Calculated properties

rev-vdW-DF2//r2SCAN+rVV10 predicts that the etch step (*C)3Si• + CHF3(g) → (*C)3SiF + CHF2(g) (the dangling bond taking F from CHF3) on 4H-SiC(0001) slab whose top-layer Si atoms are each capped with a single H (0.98 nm² cell) (remark: r2SCAN+rVV10 missed its lab check on barriers; on the hexagonally stacked one of this polytype's two terraces; semilocal DFT tends to lower or remove radicals' barriers) has a ΔE‡ relative to the adsorbed reactants of 0.78 eV, a transition-state energy minus the sum of the isolated reactant energies of 0.65 eV, a backward barrier from the surface-bound products of 1.82 eV and an overall activation barrier including desorption (largest uphill energy difference from any state to a later one) of 0.78 eV. LAK on r2SCAN geometries predicts that an O atom (bonded to 3 In and 1 Ga; 2.89 Å from the defect) at an O vacancy with one H 4.4 Å away (charge +1; as H on metal; the missing O was bonded to 1 In and 2 Ga; the metals nearest to the vacant site are Ga at 2.1 Å, Ga at 2.5 Å, In at 2.7 Å, In at 3.1 Å and Ga at 3.2 Å) in amorphous InGaO_x (In/Ga = 2/1) (remark: such values missed their lab check; a learned potential made the glass) has a C_Q(¹⁷O) of 3.24 MHz. HSE06 ΔSCF on r2SCAN+rVV10 geometries gives a C atom (in C8H19HfO3; bonded to 3 H and C; one of 6 alike) of the adsorbed product of the step O-Hf(OtBu)3* + H2O → O-Hf(OH)(OtBu)2* + tBuOH (earlier: Hf(OtBu)4 binds at O-H and loses OtBu as tBuOH) on hydroxylated monoclinic HfO2(-111) surface (2.3 terminal OH/nm², 2.3 bridging OH/nm²) (coverage 0.76 per nm²) (remark: its lab check passed, but had no case like this; the product may have lower forms) a C 1s binding energy (referenced to the vacuum level of the adsorbate-free surface, calibrated to one measured line) of 290.35 eV. RPBE//rev-vdW-DF2 gives Mo(C6H6)2* → Mo(cyclo[CCHCHCHCHCH])(C6H6)* + H* on Mo(110) with 9.1 CO per nm² already adsorbed (1.75 nm² cell) (remark: the program warned about an electronic state; the barrier may be too low, as DFT didn't follow the whole path; DFT didn't follow the whole path; the reactant is unbound in this method, so this means little) an activation energy from the adsorbed reactant of 0.86 eV. r2SCAN with HSE06 band edges predicts that lead incorporated on the germanium sublattice in alpha-quartz GeO2 (No. 152) (remark: spin-orbit coupling matters here, and is left out; the host's gap may be too narrow) has a (2-/0) thermodynamic transition level above the valence band edge of 4.16 eV and a (2-/0) thermodynamic transition level below the conduction band edge of 1.33 eV. harmonic transition-state theory on RPBE//rev-vdW-DF2 gives the loss of one H atom from adsorbed CH3CH(CH3)OH to the Ir(111) surface, leaving CH3CH(CH3)O* and H*, at a CO precoverage of 7.8 per nm² (1.03 nm² cell) (remark: the layer rearranges into a higher form than its reference, and a lower one may exist; any barrier to entering the layer is left out; may be too fast, as any rise to the separated fragments isn't counted) a common logarithm of the reaction probability per surface collision from the gas phase at 300 °C, layer blocking not included of -21.6. PBEsol (partly with r2SCAN force constants) + T-matrix and Boltzmann transport gives boron incorporated on the indium sublattice in ZnInGaO4 (No. 160) (ordered model, neutral, B relaxed off the site, like an interstitial beside a vacancy, 1e20 defects/cm³) (remark: the same calculation in r2SCAN missed its lab check; the real, disordered material conducts heat much less well) a defect contribution to the mean phonon scattering rate at 1.5 THz of 15 ns⁻¹. HSE06 predicts that potassium incorporated on the silicon sublattice in Si2CN4 (No. 41) (remark: the host's gap may be too narrow) has a (+/3+) thermodynamic transition level above the valence band edge of 1.29 eV, a (+/3+) thermodynamic transition level below the conduction band edge of 4.49 eV, a (-/+) thermodynamic transition level above the valence band edge of 1.77 eV, a (-/+) thermodynamic transition level below the conduction band edge of 4.01 eV, a (2-/-) thermodynamic transition level above the valence band edge of 1.95 eV and a (2-/-) thermodynamic transition level below the conduction band edge of 3.83 eV. r2SCAN+rVV10 predicts that a slab model of the monoclinic Hf0.5Zr0.5O2 (-111) surface (P21/c, free-standing, 6 cation layers) (Hf and Zr in alternate planes, with 2 H2O taken up on each face, doped with 2 Y for Hf and 1 O vacancy per 44 Å² cell, dopants in the middle layers) (remark: not checked against measurements) has a mean effective co-ordination number of yttrium of 6.4, an average length of the bonds formed by yttrium of 2.259 Å, a mean Y Bader charge of 2.24 e, a nearest-neighbor Y–Y distance of 4.01 Å, a closest Y-to-O-vacancy distance of 2.13 Å and an average change in the vectors between bonded atoms far from any dopant of 0.06 Å. binary-encounter-Bethe (BEB) theory on Hartree-Fock orbitals with an ωB97M-V threshold predicts that gaseous CrH2 (name: chromium dihydride) (remark: not checked against measurements; its ionization threshold is unsure) has a k_ion (Maxwellian electrons, kBT = 2 eV) of 3.1e-16 m³/s and a k_ion (Maxwellian electrons, kBT = 3 eV) of 2.1e-15 m³/s. DD-PBE0 on HSE06 geometries gives the gallium–tellurium complex (Ga(As)–Te(As)) in GaAs (charge 0, spin 1/2, about Cs symmetry, nucleus: Ga with 3 As at 2.45 to 2.47 Å and 1 Ga at 2.56 Å, 2.56 Å from the atom with the most spin) a N↑ − N↓ in the atom's Voronoi cell of 0.200 electrons. HSE06 on r2SCAN geometries gives an O atom (bonded to 2 Ga and 1 Zn; 1.87 Å from the defect) at interstitial H (charge -1; as a hydroxyl; nearest metals Ga at 2.4 Å, Zn at 2.5 Å, Zn at 2.6 Å, Zn at 2.6 Å and Ga at 2.7 Å) in amorphous Ga-Zn oxide (Ga:Zn = 2:1) (remark: such values missed their lab check; a learned potential made the glass; metals trap two of the electrons; includes a lasting rearrangement of the glass) a C_Q(¹⁷O) of 5.31 MHz. HSE06 gives a vacant Si site near the interface of SiO2 on 4H-SiC(11-20) (0.7 Å into the 4H-SiC from interface 1, at a site bonded to 3 C + 1 O, Fermi level at the VBM of 4H-SiC, against Si) (remark: one site in one model; not converged with the cell's size; not checked against measurements) a defect formation energy in charge state -4 of 19.03 eV. r²SCAN predicts that an added Sb atom in a-Si:H (H content 10 at.%) (charge -1, Fermi level at mid-gap, mean over cells' lowest sites) (remark: not checked against measurements; a learned potential made the glass; the glass settled further in some cells) has an insertion energy relative to bulk Sb of -0.03 eV and a solution energy relative to a free Sb atom of -2.57 eV. rev-vdW-DF2 on r2SCAN+rVV10 geometries predicts that the reaction Ti-O + H2S → Ti-SH + H-O of one molecule with one Ti-O bond in TiO2 in non-crystalline form (at one 2.08 Å bond picked for a low transition state and for a low product, with the attacked Ti bonded to 5 O, and the leaving O to 2 Ti at an angle of 143° to the bond) (remark: barely checked against measurements; a learned potential made the glass; other bonds change too; probably about 0.2 eV too low, to judge by coupled cluster on molecules; the search is unsure in glasses with a metal; the attacked bond doesn't fully break; includes a lasting rearrangement of the glass) has a ΔE‡ (relative to the separated gas molecule and glass) of 0.85 eV. r²SCAN gives an In atom (bonded to 5 O; 3.88 Å from the defect) at an O vacancy (charge +2; the missing O was bonded to 1 In, 1 Ga and 1 Zn; nearest metals In at 2.1 Å, Ga at 2.1 Å, Zn at 2.4 Å, In at 3.2 Å and Ga at 3.3 Å) in amorphous InGaZnO_x (In/Ga/Zn molar ratio 3/1/1) (remark: such values missed their lab check, which had only other elements; a learned potential made the glass; the sign means little, as η is near 1) a ¹¹⁵In C_Q of -201 MHz and an asymmetry parameter η of the electric field gradient tensor of 0.93. r²SCAN predicts that an extra Au atom in organosilicate glass (SiCOH) with CH2 as a quarter of its bridges (charge 0, mean over cells) (remark: the glass is a bond-switching model) has a Bader charge of Au at the start of migration of -0.15 e, a N↑ − N↓ in the initial state of migration of 1 μB, a distance between Au and the closest neighboring atom in the initial configuration for migration of 2.37 Å and a network deformation energy of the glass in the initial configuration of the diffusion hop of 1.37 eV. r²SCAN predicts that Ru segregant at the Ta-terminated Rh(111)/WC-type TaN(0001) coincidence interface (most stable site, one solute atom per 1.00 nm², matched at 16:13 surface cells, rotated by 13.9°, TaN strained by 1.5% and 1.5%) (remark: an idealized interface, with no sites tried inside the TaN) has a r_min(Ru–Rh) measured from the solute of 2.64 Å, a Bader partial charge of the Ru impurity atom of 0.22 e, a Hirshfeld spin moment of the Ru solute of 0.00 μB and a Voronoi cell volume of the Ru solute of 13.7 Å3. HSE06 on r2SCAN geometries predicts that an O atom (bonded to 2 In and 2 Ga; to 2 In and 1 Ga without the defect; 3.85 Å from the defect) at interstitial H (charge -1; as H on metal; nearest metals Ga at 1.8 Å, In at 1.9 Å, In at 3.0 Å, In at 3.6 Å and In at 3.7 Å) in amorphous InGaO_x (In/Ga = 1/1) (remark: such values missed their lab check; a learned potential made the glass; usually not the lowest form at this charge; includes a lasting rearrangement of the glass) has a C_Q(¹⁷O) of -1.26 MHz. PBEsol on HSE06 geometries gives the fluorine–nitrogen complex (F(O)–N(O)) in hafnon (HfSiO4) (charge -1, spin 1/2, about Cs symmetry, nucleus: Hf with 1 N at 2.08 Å, 6 O at 2.11 to 2.32 Å and 1 F at 2.29 Å, 3.37 Å from the atom with the most spin) (remark: this charge is never the stable one; the isotropic part lacks core polarization) an isotropic hyperfine coupling constant of ¹⁷⁷Hf of 31.2 MHz and a dipolar ¹⁷⁷Hf hyperfine coupling constant T (A∥ = a_iso + 2T) of 1.77 MHz. HSE06 on r2SCAN geometries gives an O atom (neighbours Ga at 1.83 Å (which has 3 O), Ga at 1.87 Å (4 O), In at 2.22 Å (5 O); 2.12 Å from the defect) at an O vacancy holding one H (charge +1; as H on metal; the missing O was bonded to 1 In and 2 Ga; nearest metals Ga at 1.6 Å, Ga at 2.0 Å, In at 2.5 Å, Ga at 3.3 Å and Ga at 3.6 Å) in amorphous InGaO_x (In/Ga = 1/5) (remark: such values missed their lab check; a learned potential made the glass) a C_Q(¹⁷O) of 6.69 MHz and an asymmetry parameter η of the electric field gradient tensor of 0.37. PBEsol at r2SCAN's lattice gives the lithium–nitrogen complex (Li(Ga)–N(O)) in monoclinic Ga2O3 (charge +1, at a 3-fold site of O and a 4-fold site of Ga, C1 symmetry) a d(N–O) at the defect of 1.270 Å and an average Li–O bond length over 2 bonds to the defect Li of 1.794 Å. HSE06 predicts that a vacancy of Zn next to interstitial H in wurtzite ZnO (P63mc) (net spin 1 μB at charge 0 and 0 μB at charge -1) has a (-/0) thermodynamic transition level above the valence band edge of 0.66 eV and a (-/0) thermodynamic transition level below the conduction band edge of 1.88 eV. PBEsol on HSE06 geometries predicts that the model's 4 O atoms bonded to two Hf and one In in the amorphous HfO2 in a stack of a-HfO2/a-In3GaZn2O8 stack (remark: atoms' shifts narrowly missed their lab check; one small model of the interface) has a mean O 1s chemical shift (initial state) from the average binding energy in the bulk-like region of the amorphous HfO2 of -0.12 eV, a lowest initial-state shift ΔEB of the O 1s level relative to its mean in the interior of the amorphous HfO2 of -0.29 eV and a maximum initial-state O 1s core-level shift relative to the mean line inside the amorphous HfO2 of 0.04 eV.